Simulation summary

PET-OMat-S (machine-learned potential) run on rhombohedral SrTl₂Sb₂ (R3̄m) finished: elastic constant C44 = 13.85 GPa, Poisson's ratio (Hill average) = 0.278, longitudinal speed of sound in a polycrystal = 2.656 km/s, transverse speed of sound in a polycrystal = 1.473 km/s, elastic Debye temperature = 146.6 K
PET-OMat-S (machine-learned potential) run on Ti3IrGa5 (P-62m) finished: elastic constant C44 = 78.42 GPa, Poisson's ratio (Hill average) = 0.313, longitudinal speed of sound in a polycrystal = 4.900 km/s, transverse speed of sound in a polycrystal = 2.557 km/s, elastic Debye temperature = 337.2 K
PET-OMat-S (machine-learned potential) run on Hf3V2CN4 (P3m1) finished: elastic constant C44 = 99.23 GPa, Poisson's ratio (Hill average) = 0.268, longitudinal speed of sound in a polycrystal = 6.435 km/s, transverse speed of sound in a polycrystal = 3.623 km/s, elastic Debye temperature = 543.7 K
SevenNet-l3i5+D3(BJ) (machine-learned potential) run on tetragonal YScIn₂N₄ (P4mm) finished: elastic constant C44 = 94.42 GPa, Poisson's ratio (Hill average) = 0.272, longitudinal speed of sound in a polycrystal = 6.803 km/s, transverse speed of sound in a polycrystal = 3.805 km/s, elastic Debye temperature = 537.4 K
DFT-PBEsol run on tetragonal CaYRh₂ (P4/mmm) finished: elastic constant C44 = 37.34 GPa, Drude plasma energy (mean over directions) = 5.665 eV, Drude plasma energy (in the basal plane) = 5.744 eV, Drude plasma energy (along c) = 5.503 eV, resistivity times mean free path, ρλ (mean over directions) = 12.48 10⁻¹⁶ Ω m², resistivity times mean free path, ρλ (in the basal plane) = 12.09 10⁻¹⁶ Ω m²
HSEsol run on Li2TlPO4 (I-42m) finished: elastic constant C44 = -13.73 GPa
PET-OMat-S (machine-learned potential) run on tetragonal Au₂AgIn (I4/mmm) finished: elastic constant C44 = 24.45 GPa, Poisson's ratio (Hill average) = 0.438, longitudinal speed of sound in a polycrystal = 2.855 km/s, transverse speed of sound in a polycrystal = 0.952 km/s, elastic Debye temperature = 121.0 K
SevenNet-l3i5 (machine-learned potential) run on trigonal Sr₃OS₂ (P3̄m1) finished: elastic constant C44 = 39.74 GPa, Poisson's ratio (Hill average) = 0.266, longitudinal speed of sound in a polycrystal = 4.947 km/s, transverse speed of sound in a polycrystal = 2.792 km/s, elastic Debye temperature = 320.0 K
PET-MAD-S 1.6 (machine-learned potential) run on rhombohedral Pd₂Zn₃ (R3̄m) finished: elastic constant C44 = 29.44 GPa, Poisson's ratio (Hill average) = 0.404, longitudinal speed of sound in a polycrystal = 3.955 km/s, transverse speed of sound in a polycrystal = 1.591 km/s, elastic Debye temperature = 222.1 K
PET-OMAD-S (machine-learned potential) run on tetragonal TiAgAl₂ (P4/mmm) finished: elastic constant C44 = 70.91 GPa, Poisson's ratio (Hill average) = 0.289, longitudinal speed of sound in a polycrystal = 5.647 km/s, transverse speed of sound in a polycrystal = 3.078 km/s, elastic Debye temperature = 406.9 K
DFT-PBEsol run on RhPdCu6 (P4/mmm) finished: elastic constant C44 = 85.07 GPa, Poisson's ratio (Hill average) = 0.373
DFT (LDA) run on KCl2F (P4/mmm) finished: elastic constant C44 = -2.67 GPa
DFT-PBEsol run on trigonal Be₂Hg₄Se₅Te (P3m1) finished: elastic constant C44 = 16.48 GPa, Poisson's ratio (Hill average) = 0.363, longitudinal speed of sound in a polycrystal = 3.154 km/s, transverse speed of sound in a polycrystal = 1.463 km/s, elastic Debye temperature = 166.7 K
PET-OMAD-S (machine-learned potential) run on BaRh2AsP (I4mm) finished: elastic constant C44 = 35.04 GPa, Poisson's ratio (Hill average) = 0.282, longitudinal speed of sound in a polycrystal = 4.314 km/s, transverse speed of sound in a polycrystal = 2.376 km/s, elastic Debye temperature = 290.7 K
AM05 run on tetragonal Ba₂SrNSb (P4/mmm) finished: elastic constant C44 = 33.71 GPa, Poisson's ratio (Hill average) = 0.211, longitudinal speed of sound in a polycrystal = 3.895 km/s, transverse speed of sound in a polycrystal = 2.357 km/s, elastic Debye temperature = 247.2 K
DFT-PBEsol run on cubic NbCoSi (F4̄3m) finished: elastic constant C44 = 114.6 GPa, Poisson's ratio (Hill average) = 0.268, longitudinal speed of sound in a polycrystal = 7.255 km/s, transverse speed of sound in a polycrystal = 4.085 km/s, elastic Debye temperature = 555.5 K
MACE-MPA-0 (machine-learned potential) run on tetragonal CaPbO₂S (P4mm) finished: elastic constant C44 = 16.53 GPa, Poisson's ratio (Hill average) = 0.289, longitudinal speed of sound in a polycrystal = 4.120 km/s, transverse speed of sound in a polycrystal = 2.243 km/s, elastic Debye temperature = 276.3 K
PET-MAD-S 1.6 (machine-learned potential) run on tetragonal HfTi₂Zn (P4/mmm) finished: elastic constant C44 = 47.16 GPa, Poisson's ratio (Hill average) = 0.374, longitudinal speed of sound in a polycrystal = 4.170 km/s, transverse speed of sound in a polycrystal = 1.872 km/s, elastic Debye temperature = 243.0 K
PET-MAD-S 1.6 (machine-learned potential) run on trigonal ordered Sn₁.₂₅Si₀.₇₅Pb (P3m1) finished: elastic constant C44 = 15.30 GPa, Poisson's ratio (Hill average) = 0.312, longitudinal speed of sound in a polycrystal = 3.263 km/s, transverse speed of sound in a polycrystal = 1.704 km/s, elastic Debye temperature = 176.4 K
PET-OMat-S (machine-learned potential) run on rhombohedral Ga₂AlB₂N₅ (R3m) finished: elastic constant C44 = 109.2 GPa, Poisson's ratio (Hill average) = 0.300, Vickers hardness (empirical estimate) = 15.22 GPa, longitudinal speed of sound in a polycrystal = 8.694 km/s, transverse speed of sound in a polycrystal = 4.645 km/s, elastic Debye temperature = 738.0 K
PET-OMat-S (machine-learned potential) run on rhombohedral Ba₄N₂ClI (R3̄m) finished: elastic constant C44 = 18.57 GPa, Poisson's ratio (Hill average) = 0.287, longitudinal speed of sound in a polycrystal = 3.495 km/s, transverse speed of sound in a polycrystal = 1.911 km/s, elastic Debye temperature = 202.6 K
PET-OMAD-S (machine-learned potential) run on tetragonal Al₂CTe (I4̄2d) finished: elastic constant C44 = 83.83 GPa, Poisson's ratio (Hill average) = 0.254, longitudinal speed of sound in a polycrystal = 6.221 km/s, transverse speed of sound in a polycrystal = 3.574 km/s, elastic Debye temperature = 446.6 K
PET-MAD-S 1.6 (machine-learned potential) run on trigonal ScGa₃Al₄N₈ (P3m1) finished: elastic constant C44 = 68.28 GPa, Poisson's ratio (Hill average) = 0.285, longitudinal speed of sound in a polycrystal = 8.504 km/s, transverse speed of sound in a polycrystal = 4.662 km/s, elastic Debye temperature = 690.4 K
PET-OMat-S (machine-learned potential) run on tetragonal CaLaRh₂ (P4/mmm) finished: elastic constant C44 = 15.23 GPa, Poisson's ratio (Hill average) = 0.372, longitudinal speed of sound in a polycrystal = 3.654 km/s, transverse speed of sound in a polycrystal = 1.651 km/s, elastic Debye temperature = 198.2 K
DFT-PBEsol run on WNb3C3 (R3m) finished: elastic constant C44 = 137.8 GPa, Poisson's ratio (Hill average) = 0.278, longitudinal speed of sound in a polycrystal = 7.086 km/s, transverse speed of sound in a polycrystal = 3.931 km/s, elastic Debye temperature = 571.2 K
SevenNet-0+D3(BJ) (machine-learned potential) run on hexagonal LaLuO₃ (P6₃/mmc) finished: elastic constant C44 = 61.45 GPa, Poisson's ratio (Hill average) = 0.324, longitudinal speed of sound in a polycrystal = 5.340 km/s, transverse speed of sound in a polycrystal = 2.728 km/s, elastic Debye temperature = 361.1 K
PET-MAD-S 1.6 (machine-learned potential) run on SrMgAg2In2 (P-3m1) finished: elastic constant C44 = 12.18 GPa, Poisson's ratio (Hill average) = 0.325, longitudinal speed of sound in a polycrystal = 3.380 km/s, transverse speed of sound in a polycrystal = 1.720 km/s, elastic Debye temperature = 197.3 K
DFT-PBEsol run on hexagonal Cd₃N₂ (P6₃/mmc) finished: elastic constant C44 = 32.79 GPa, Poisson's ratio (Hill average) = 0.381, longitudinal speed of sound in a polycrystal = 4.369 km/s, transverse speed of sound in a polycrystal = 1.914 km/s, elastic Debye temperature = 255.3 K
PET-MAD-S 1.6 (machine-learned potential) run on hexagonal Ba₂SrBr₆ (P6̄2m) finished: elastic constant C44 = 17.22 GPa, Poisson's ratio (Hill average) = 0.305, longitudinal speed of sound in a polycrystal = 3.260 km/s, transverse speed of sound in a polycrystal = 1.728 km/s, elastic Debye temperature = 180.0 K
GFN1-xTB (tight binding) run on InGaAlAs3 (P3m1) finished: elastic constant C44 = 12.43 GPa, Poisson's ratio (Hill average) = 0.368, Vickers hardness (empirical estimate) = 2.640 GPa, longitudinal speed of sound in a polycrystal = 4.065 km/s, transverse speed of sound in a polycrystal = 1.858 km/s, elastic Debye temperature = 216.6 K
DFT-PBEsol run on tetragonal In₄P₂BiSb (P4̄m2) finished: elastic constant C44 = 25.12 GPa, Poisson's ratio (Hill average) = 0.319, longitudinal speed of sound in a polycrystal = 3.648 km/s, transverse speed of sound in a polycrystal = 1.882 km/s, elastic Debye temperature = 200.9 K
SevenNet-0 (machine-learned potential) run on rhombohedral Zr₂Pt₂GePb (R3m) finished: elastic constant C44 = 21.15 GPa, Poisson's ratio (Hill average) = 0.419, longitudinal speed of sound in a polycrystal = 3.684 km/s, transverse speed of sound in a polycrystal = 1.374 km/s, elastic Debye temperature = 166.8 K